| formula | case | theory | remark | Hf 4f7/2 BE (vs. E_vac of the adsorbate-free surface, one-point calibration to experiment) [eV] |
|---|---|---|---|---|
| bare (-111) surface of monoclinic HfO2 | surface Hf atom (bonded to 6 O, and to Cl of the adsorbate; 1.3 Å below the adsorbate-free surface's top heavy atom) beside intact adsorbed AlMe2Cl, adsorbate coverage of 0.76 per nm² | r2SCAN ΔSCF on r2SCAN+rVV10 geometries | its lab check passed, but had no case like this; its calibration, in a metal, may not carry over; less sure for a transition metal in a compound | 21.70 |
| α-cristobalite SiO2(101) with 4.9 Q³ silanols/nm² | Hf atom (bonded to 4 Cl, and to 2 O of the surface) of intact adsorbed HfCl4, adsorbate coverage of 0.61 per nm² | HSE06 ΔSCF on r2SCAN+rVV10 geometries | its lab check passed, but had no case like this; its calibration, in a metal, may not carry over; less sure for a transition metal in a compound | 23.49 |